Calculated properties

harmonic transition-state theory on optB88-vdW//rev-vdW-DF2 run on reaction HCl* → Cl* + H* on Al-terminated RuAl(100) precovered with 5.6 Cl per nm², 1.07 nm² cell (remark: the same calculation in rev-vdW-DF2 missed its lab check on clean surfaces' barriers; the search may have missed a lower arrangement of the layer) finished: log10 of the reverse reaction rate per site in s⁻¹ at unit coverages and 300 °C = 0.5